W_Zn-H complex near the a-HfO2/a-InGaZn4O7 interface, 2.7 Å into the amorphous InGaZn4O7 from interface 1; HSE06 (remark: one site in one model; this method missed its lab check); isotropic W-183 hyperfine coupling of the atom with the most spin (charge state +2) -100.3 MHz